Calculated properties

Sr<sub>2</sub>IrAl<sub>3</sub> (P6<sub>3</sub>/mmc) | r²SCAN | shortest Al–Al distance: 2.66 Å | d<sub>NN</sub>(Ir–Al): 2.68 Å | d<sub>NN</sub>(Sr–Al): 3.23 Å
La2FeCoSi2 (P-4m2) | r²SCAN | R at λ = 450 nm: 44 % | R at λ = 550 nm: 39 % | R at λ = 633 nm: 48 % | R at λ = 650 nm: 49 %
MnCrO<sub>3</sub> (P-1) | r²SCAN+U | electron density-of-states effective mass: 8.2 m_0 | effective conduction band density of states (300 K): 5.9e+20 cm^-3 | energy separation to the next conduction band of the same spin: 1.48 eV | hole effective mass: 3.9 m_0 | density-of-states mass m<sub>d</sub>* for holes: 6.2 m_0 | effective density of states at the valence band edge at 300 K: 3.9e+20 cm^-3
La<sub>3</sub>Mn<sub>4</sub>CmO<sub>12</sub> (Pm) | r²SCAN+U | total magnetic moment: 9 μB per formula unit | magnetization: 0.43 T | spin polarisation at the Fermi level: 100 %